Q: What does PBEsol give for a TiFeP(10-10) slab in P-62m (20.4 Å slab)?
A: The density of states within about 0.2 eV of the Fermi level is 0.786 states/eV per atom, the spin polarisation near the Fermi level is -4.06 % and the largest spin moment on one atom is 2.019 μB.

Q: What does LDA give for the (11-20) surface of CsTlTe in P3m1 (12.4 Å film)?
A: The electron affinity is 2.9 eV.

Q: What does r²SCAN-L give for a neutral Pt antisite on the Ag site in PtPd2Ag3 in P-3m1 (relative to the pure elements, supercell of 36 atoms) (remark: doubtful: it includes the strain energy of another functional's geometry)?
A: The formation energy is 0.1 eV.

Q: What does r2SCAN give for the (100) surface of LaAg2Sn2 in I4/mmm (9.0 Å film) (remark: doubtful)?
A: The density of states within about 0.2 eV of the Fermi level is 0.540 states/eV per atom.

Task: estimate the r2SCAN result for a NbW2Mo(010) slab in Immm (9.0 Å slab).
Answer: density of states within about 0.2 eV of the Fermi level 0.648 states/eV per atom

Task: estimate the BEEF-vdW result for Nb3W3PtAl in R3.
Answer: volume 17 Å³ per atom

Q: What does PBEsol give for a neutral vacancy on the Al sublattice (next to 8 Al and 4 Ti) in TiAgAl2 in P4mm (relative to the pure elements, supercell of 32 atoms)?
A: The formation energy is 1.7 eV.

Q: What does LDA give for a neutral vacancy on the N sublattice (site 1 of 3) in PbN3Cl in P2_1/m (supercell of 40 atoms)?
A: The net spin moment of the cell is 0.999 μB and the largest spin moment on one atom is 0.212 μB.

Task: estimate the rMS-RPBEl result for Nb substituting for Mo in TiMoC2 in R-3m (1 in 7) (remark: doubtful: it includes the strain energy of another functional's geometry).
Answer: substitution energy -1.2 eV

Q: What does r²SCAN+D3(BJ) give for a two-dimensional (2D) nanosheet of Bi2PoSe2 in R3m (1 monolayer)?
A: The hole mass (harmonic mean over directions) is 0.438 m_e.

Measurements on MnPd2Sn (Fm-3m) find a saturation moment per atom of 1.05 μB (ground state).
Task: estimate the r²SCAN+rVV10 result for MnPd2Sn in Fm-3m.
Answer: magnetic moment 1.1 μB per atom

Task: estimate the PET-OMAD-S (machine-learned potential) result for a Sn-for-Bi substitution in AuInBi in C2/m (site fraction 1/8).
Answer: substitution energy 0.0 eV

Q: What does HSE06 give for Si substituting for Al (12-fold site) in Au7Al5 in C2/m (1 in 15)?
A: The substitution energy is 1.1 eV.

Q: What does WC give for a MgZrTiO5(001) slab in C2/m (10.2 Å slab) (remark: doubtful: it includes the strain energy of another functional's geometry)?
A: The surface energy is 1.6 J/m².

Task: estimate the HISS result for the (100) surface of TiPt4 in Imma (7.9 Å film).
Answer: density of states within about 0.2 eV of the Fermi level 0.459 states/eV per atom

Task: estimate the PBEsol+DMFT result for a Pd-for-Pt substitution (next to 12 Pt) in Pt7Sn in Fm-3m (site fraction 1/28).
Answer: largest lasting moment of a d shell in the paramagnet 0.086 μB and largest instantaneous moment of a d shell 0.789 μB

Q: What does r2SCAN give for Y2Ni6Al3Tl in C2/m?
A: The volume is 15 Å³ per atom.

Task: estimate the PBEsol result for a neutral vacancy on the Zr sublattice in Zr4AlAs in P4/mcc (relative to the pure elements, supercell of 24 atoms).
Answer: formation energy 3.6 eV

Q: What does rVV10 give for a two-dimensional (2D) nanosheet of Li2PdBr6 in P-31m (3 monolayers)?
A: The computed smallest direct gap is 1.014 eV.

Q: What does EV93 give for Ga substituting for Ni in Ba3NiO4 in R-3c (1 in 4)?
A: The net spin moment of the cell is 4.999 μB and the largest spin moment on one atom is 1.235 μB.

Task: estimate the MACE-MPA-0 (machine-learned potential) result for a Ti-for-Cr substitution in MgCr3VS8 in R3m (site fraction 1/6).
Answer: substitution energy -2.1 eV

Q: What does r²SCAN+SOC give for the neutral La self-interstitial in LaAgCuGe2 in I-4m2 (supercell of 25 atoms)?
A: The density of states within about 0.4 eV of the Fermi level is 0.299 states/eV per atom.

Task: estimate the WC result for the (101) face of tricalcium aluminate (Ca3Al2O6) in I4/mmm (3.6 Å slab).
Answer: ionization energy 5.5 eV

Q: What does r²SCAN+D3(BJ)-ATM give for a Hf-for-Ti substitution in TiV5 in C2/m (site fraction 1/4)?
A: The density of states within about 0.4 eV of the Fermi level is 1.488 states/eV per atom.

Q: What does SevenNet-0 (machine-learned potential) give for a Ti2RuNi2Al5(110) slab in P4/mmm (6.2 Å slab)?
A: The surface energy is 1.7 J/m².

Task: estimate the PBEsol result for ZrTiSn in P4/nmm.
Answer: formation energy -0.5 eV per atom

Q: What does r2SCAN give for Mg2CuAl in P63/mmc?
A: The density of states within about 0.2 eV of the Fermi level is 0.245 states/eV per atom.

Task: estimate the HSE03 result for NiCu2Al in P4/mmm.
Answer: elastic constant C33 199.8 GPa, elastic constant C44 82.33 GPa and Poisson's ratio (Hill average) 0.330

Task: estimate the r2SCAN result for HfMnO4 in P2/c (remark: not the ground state).
Answer: largest spin moment on one atom 2.574 μB

Q: What does PBEsol give for Mn4Fe2Pt2PdNi in I4mm?
A: The magnetic moment is 1.9 μB per atom.

Task: estimate the PET-OMat-S (machine-learned potential) result for Y2ZrAs3 in I4/mmm.
Answer: elastic constant C44 35.31 GPa, Poisson's ratio (Hill average) 0.248, longitudinal speed of sound in a polycrystal 5.133 km/s, transverse speed of sound in a polycrystal 2.970 km/s and elastic Debye temperature 344.8 K

Task: estimate the SevenNet-0 (machine-learned potential) result for a Fe-for-Rh substitution (next to 2 Cu, 6 Mg and 6 Rh) in Mg5Rh6Cu in C2/m (site fraction 1/12).
Answer: substitution energy 0.9 eV